| Formula | Symmetry | Case | Functional | Remark | Result |
|---|---|---|---|---|---|
| Co2AuZn | C2/m | - | PBE | - | density of states within about 0.4 eV of the Fermi level 0.948 states/eV per atom; spin polarisation near the Fermi level -65.80 %; largest spin moment on one atom 1.637 μB |
| CuInI4 | P3m1 | - | PBE+D3(BJ) | - | density of states within about 0.4 eV of the Fermi level 0.784 states/eV per atom |
| NbWSe2S2 | P3m1 | 2 + 2 superlattice | PW91 | doubtful | density of states within about 0.4 eV of the Fermi level 0.380 states/eV per atom |
| V6NiSi | Pm-3 | 1 + 1 superlattice | LDA | doubtful | density of states within about 0.4 eV of the Fermi level 1.352 states/eV per atom |